Calculated properties

(001)-oriented tin(II) fluoride surface (space group P41212), 10.7 Å slab
functional: DFT-PBE
ionization potential: 5.6 eV

HfZr3Al4N8 (space group P-3m1)
functional: PET-OMat-S (machine-learned potential)
formation energy per atom: -1.2 eV atom⁻¹